Simulation summary

- wurtzite BeO, silver interstitial defect (Ag_i), minimum-energy geometry along the jump path: r²SCAN (remark: a rival form or path lies close; the supercell may bias an open shell's anisotropy; not checked against measurements) minimum principal component of the elastic dipole tensor for q = 0 (positive = expansive) 30.8 eV, middle principal value of the elastic dipole tensor P_ij at q = 0 (positive = expands the crystal) 31.2 eV, P_1 in the 0 charge state (elastic dipole principal values ordered P_1 ≥ P_2 ≥ P_3, positive for dilatation of the crystal) 42.0 eV
- Si, complex of a fluorine interstitial defect and platinum at a substitutional site (F_i–Pt_Si), lowest-energy configuration for each charge state: HSE06 hydrostatic strain-induced shift in formation energy for charge state q = -1 at ΔV/V = -1.5%, with E_F at the valence band maximum 52 meV, hydrostatic strain-induced shift in formation energy for charge state q = -1 at ΔV/V = +1.5%, with E_F at the valence band maximum -55 meV, strain-induced change in formation energy of the defect in charge state -1 with the Fermi level at the valence band maximum, most favourable orientation, (001) biaxial strain of -2% -313 meV, strain-induced change in formation energy of the defect in charge state -1 with the Fermi level at the valence band maximum, most favourable orientation, (001) biaxial strain of +2% -470 meV, strain-induced shift in formation energy for the lowest-energy defect orientation, uniaxial stress along [110], -1% strain, q = -1, E_F = E_VBM -189 meV, strain-induced shift in formation energy for the lowest-energy defect orientation, uniaxial stress along [110], +1% strain, q = -1, E_F = E_VBM -161 meV
- cubic Y2O3 [Ia-3], Au on Y's site, on the 24d site with 6 O neighbours at a mean 2.28 Å: HSE06 (remark: spin-orbit coupling matters here, and is left out; less sure for a partly filled d or f shell; the carriers may be the host's own; a charge may not be stable; the host's gap may be too narrow) charge-state transition level (2−/4−) referenced to the VBM 5.21 eV, charge-state transition level (2−/4−) under the CBM 0.45 eV
- V_O near the interface of orthorhombic Hf0.5Zr0.5O2 with its (100) face on amorphous Al2O3, at a depth of 1.3 Å in amorphous Al2O3 from interface 1, 3-fold coordinated by Al: r²SCAN (remark: one site in one model; includes a wider rearrangement of the stack; not converged with the cell's size; a lower structure may be missing; the same calculation in HSE06 missed its lab check) defect charge transition energy (+2/0) above the valence band edge of orthorhombic Hf0.5Zr0.5O2 3.00 eV
- 2H-WS2 [No. 194], complex of a nitrogen-on-sulfur substitution and a nitrogen-on-sulfur substitution (N_S–N_S), 2H polytype, at the measured lattice, charge 0, Cs symmetry, local vibrational mode: the 2nd highest of 8, shared by the defect's N and N: HSE06 harmonic frequency 623 cm⁻¹
- NiCl2(10-14) with one added NiCl2 unit, reaction NiH2* → NiH2(g) at the added Ni atom (originally bonded to 4 Cl), 1.44 nm² cell: RPBE//r2SCAN+rVV10 (remark: not checked against measurements; a state may be metastable; another spin state is close in energy) desorption energy of the volatile etch product 1.45 eV
- β-Si3N4, complex of a silicon-on-nitrogen antisite defect and a carbon-on-nitrogen substitution (Si_N–C_N), lowest-energy configuration for each charge state: r²SCAN (remark: not checked against measurements) minimum principal component of the elastic dipole tensor for q = 0 (positive = expansive) 8.0 eV, middle principal value of the elastic dipole tensor P_ij at q = 0 (positive = expands the crystal) 38.8 eV, P_1 in the 0 charge state (elastic dipole principal values ordered P_1 ≥ P_2 ≥ P_3, positive for dilatation of the crystal) 38.8 eV
- ZrO2(-111) (monoclinic, hydroxylated, bridging OH at 4.5 nm⁻²), Ta atom (bonded to 5 N, and to O of the surface) of intact adsorbed Ta(NMe2)5, 0.75 nm⁻² coverage: PBEsol ΔSCF on r2SCAN+rVV10 geometries (remark: not checked against measurements; at best metastable, as a reacted form is lower; a bond of the surface opens; less sure for a transition metal in a compound) Ta 4f7/2 BE shift referenced to Ta bonded to 5 N in the free pentakis(dimethylamino)tantalum molecule -0.84 eV